According to CCSD(T)//ωB97X-D3(BJ), the gas-phase reaction TiCl4 + C6H5OH → Ti(OC6H5)Cl3 + HCl (second reactant: a molecular model of a phenolic hydroxyl; surface modeled: an oxidised carbon mask, or a resist) (remark: not checked against measurements) has a reaction enthalpy at 298 K of -14.9 kJ/mol.
According to PBE0-D3(BJ)//ωB97X-D3(BJ), gas-phase DEA with rearrangement of the fragment anion (e⁻ + Ta(SH)4 → Ta(SH)3⁻ + SH) (remark: not checked against measurements) has a thermochemical threshold energy at 0 K of 0.50 eV.
At the DD-PBE0 on HSE06 geometries level, a native C interstitial in 3C-silicon carbide (space group #216) (3C polytype, charge +1, spin 1/2, about D2 symmetry, nucleus: Si with 4 C at 1.83 to 1.87 Å, 1.83 Å from the atom with the most spin, mean of 4 alike) shows a net spin on the atom (in its Voronoi cell) of 0.029 electrons.
At the harmonic transition-state theory on rev-vdW-DF2 level, the reaction Si(CH3)(OCH(CH2N(CH3)2)(CH3))* → dmap* + SiCH3* on Cu(111) (dmap: 1-dimethylamino-2-propoxide) (remark: this method missed its lab check on barriers) shows a log10 of the forward rate constant in s⁻¹ (200 °C) of -0.6, a log10 of the forward rate constant in s⁻¹ (300 °C) of 1.7, a log10 of the forward rate constant in s⁻¹ (400 °C) of 3.4 and a log10 of the backward rate constant in s⁻¹ (300 °C, per site at unit coverages) of 7.5.
At the PBE0-D3(BJ)//ωB97X-D3(BJ) level, the reactant complex of the gas-phase oxidative addition RhCp + HI → RhHCpI (triplet state) (remark: not checked against measurements) shows an enthalpy at 298 K relative to the separated reactants of -84.1 kJ/mol.
According to BEEF-vdW on rescaled rev-vdW-DF2 geometries, one Mo atom filling a monovacancy 3.7 Å beneath the Rh(100) surface (remark: the same calculation in rev-vdW-DF2 missed its lab check on pure metals) has a substitution energy (Mo taken from solid Mo, Rh returned to solid Rh) of -0.77 eV.
According to optB88-vdW//rev-vdW-DF2, the CH3CH(CH2)O adsorbate on a Si/Ti-terminated (131) slab of C54-type TiSi2 (bulk axes a < b < c) (remark: the same calculation in rev-vdW-DF2 missed its lab check) has a formation energy (against CH4(g), H2O(g) and H2(g)) of 0.49 eV.
According to r2SCAN-D4//ωB97X-D3(BJ), the gas-phase dissociative electron attachment e⁻ + PH(NHMe)2 → P(NHMe)2 + H⁻ (remark: not checked against measurements) has a thermochemical threshold energy at 0 K of 2.45 eV.
According to rev-vdW-DF2 on r2SCAN+rVV10 geometries, the reaction Si-C + HF → Si-F + H-C of one molecule with one Si-C bond in organosilicate glass (SiCOH) with CH2 as a quarter of its bridges (modelled as Si32C16O48H32) (at one 1.85 Å bond picked as typical, with the attacked Si bonded to 2 O and 2 C, and the leaving C to 2 H and 2 Si at angles of 105°, 109° and 118° to the bond) (remark: barely checked against measurements; the glass is a bond-switching model; probably about 0.2 eV too low, to judge by coupled cluster on molecules) has a transition-state energy (relative to the free gas and the empty glass) of 1.54 eV and an activation barrier (from the molecule's lowest state beside the bond) of 2.03 eV.
At the CCSD(T)//ωB97X-D3(BJ) level, FeO⁻ formation by electron attachment to gas-phase FeOBr with loss of a neutral bromine atom (remark: not checked against measurements; some of this molecule's thresholds have a large triples correction) shows a thermochemical threshold energy at 0 K of 2.10 eV.
At the r2SCAN level, Si (Fd-3m) with Sn on 0.781% of the Si sites (3.9×10²⁰ cm⁻³) (periodic array of neutral dopants, at the undoped r2SCAN lattice, no spin-orbit coupling) (remark: not checked against measurements) shows a shift of the valence band edge on doping (aligned at the host's cores) of 0.021 eV, a spectral weight kept by the valence band edge of 98 %, a share of the valence band edge on Sn of 2.6 %, a shift of the conduction band edge on doping (aligned at the host's cores) of 0.000 eV, a spectral weight kept by the conduction band edge of 99 % and a share of the conduction band edge on Sn of 1.0 %.
According to r2SCAN+rVV10, the etch reaction AlF3(s) + PMe3(g) → AlF3(PMe3)(g) of bulk AlF3 (space group R-3c) has an overall reaction energy per atom removed of 1.75 eV.
According to r2SCAN, interstitial W in 2H-aluminum nitride (in the energetically most favorable arrangement on its migration route) (remark: not checked against measurements) has a relaxation volume (charge +2, Fermi level at the valence band top) of 16.6 Å³ and a relaxation volume (charge +2, Fermi level at the conduction band bottom) of 30.1 Å³.
At the optB86b-vdW on r2SCAN geometries level, Ag migration by the interstitial mechanism in TiAlN2 (space group I41/amd) (an ordered alloy) (remark: not checked against measurements) shows a migration barrier (in all three dimensions) of 1.33 eV and a solution energy at the highest saddle (against bulk Ag) of 12.83 eV.
At the PBE0-D3(BJ)//ωB97X-D3(BJ) level, the gas-phase dissociative ionization e⁻ + MgCl(NEt2) → Mg(NEt2)⁺ (rearranged) + Cl + 2 e⁻ (remark: not checked against measurements) shows a thermochemical threshold energy at 0 K of 11.42 eV.
At the r2SCAN+rVV10 level, the reaction AsH3(g) + Cl* → AsH2* + HCl(g) (exchange with a surface group; the two bonds swap partners) at a surface Ge atom next to Si on Cl/Si(001)-(2×1) surface (computational cell spanning 2.36 nm^2) shows a change in the cell's outward dipole (after the step, with any gaseous product gone, from the surface before the step) of 0.19 e Å.
According to r2SCAN+rVV10, the reaction Hf-N + H2O → Hf-OH + H-N of one molecule with one Hf-N bond in vitreous Hf2Si2O5N2 (at one 2.01 Å bond picked for a low transition state, with the attacked Hf bonded to 3 O and 2 N, and the leaving N to 4 Hf at angles of 96°, 103° and 151° to the bond, in the product) (remark: a learned potential made the glass; other bonds change too; the attacked bond doesn't fully break) has a Bader charge of the attacked Hf of 2.52 e, a Bader charge of the leaving N of -1.62 e, a Bader charge of the molecule's O of -1.30 e and a Bader charge of the transferred H of 0.38 e.
At the ωB97M-V//r2SCAN+rVV10 level, H2S on CH3-passivated amorphous SiO2 with 4.1 Si-bound CH3 groups per square nanometre (molecularly adsorbed at 0.69 per nm²) (remark: not checked against measurements; one small patch, and a learned potential made the glass) shows an adsorption energy (negative if bound) of -0.38 eV.
At the HSE06 level, w-Ga0.75Sc0.25N:Al with Al at 50% of cation sites (single-domain, fully relaxed Al24Sc12Ga12N48 supercell, one special quasi-random structure) (remark: not checked against measurements) shows an elastic constant C11 of 325 GPa, an elastic constant C12 of 146 GPa, an elastic constant C13 of 125 GPa, an elastic constant C33 of 258 GPa and an elastic constant C44 of 98 GPa.
At the r2SCAN level, the 11 non-hydroxyl O atoms (those within 4 Å of the defect) at interstitial H (charge -1; as a hydroxyl; nearest metals Zn at 2.3 Å, Zn at 2.3 Å, Zn at 2.5 Å, In at 2.6 Å and Ga at 2.7 Å) in a-In–Ga–Zn–O with cation ratio In:Ga:Zn = 5:1:6 (remark: not checked against measurements; a learned potential made the glass; it may ionize in a larger cell; metals trap two of the electrons, and in HSE06 such forms are almost never as stable as charge +1; includes a lasting rearrangement of the glass; without the cell's charged background, about 0.2 eV higher per unit of positive charge) shows a mean initial-state O 1s binding-energy shift (relative to the same atoms without the defect) of -0.18 eV.
At the r2SCAN+rVV10 level, the reaction Si-H + H2O → Si-OH + H2 of one molecule with one Si-H bond in a-SiN:H with 20 at.% H (Si44N62H26 model) (at one 1.48 Å bond picked as typical, with the attacked Si bonded to H at 1.48, N at 1.73, N at 1.74 and N at 1.81 Å, and the leaving H to 1 Si, with the molecule beside it, before it reacts) (remark: the glass is a bond-switching model) shows a Bader charge of the attacked Si of 2.97 e, a Bader charge of the leaving H of -0.68 e, a Bader charge of the molecule's O of -1.31 e and a Bader charge of the transferred H of 0.61 e.
According to rev-vdW-DF2, CF2C(O)CHC(CF3)O(ads) on Al-terminated CuAl2(001), θ phase has a net Bader charge on the adsorbate of -3.34 e, a work function change on adsorption (one adsorbate per 1.83 nm²) of 0.51 eV and a highest harmonic wavenumber of the adsorbate of 3017 cm-1.
According to ωB97M-V//ωB97X-D3(BJ), gas-phase fragmentation of the CrH⁻ anion to Cr⁻ and atomic H (remark: not checked against measurements; a ground state's spin is unsure; spin-contaminated) has a dissociation energy at 0 K of 2.15 eV.
According to r2SCAN, a Zn atom (bonded to 4 O and 1 H; to 4 O without the defect; 1.93 Å from the defect) at interstitial H (charge -1; as H on metal; nearest metals Ga at 1.6 Å, Zn at 1.9 Å, Zn at 2.3 Å, In at 3.0 Å and Zn at 3.2 Å) in amorphous In-Ga-Zn oxide (In:Ga:Zn = 1:1:2) (remark: not checked against measurements; a learned potential made the glass; usually not the lowest form at this charge; includes a lasting rearrangement of the glass; without the cell's charged background, about 0.2 eV higher per unit of positive charge; with the core hole its sign may differ) has an initial-state Zn 1s binding-energy shift (relative to its element's mean in the defect-free film) of 0.49 eV and an initial-state Zn 1s binding-energy shift (relative to the same atom without the defect) of 0.13 eV.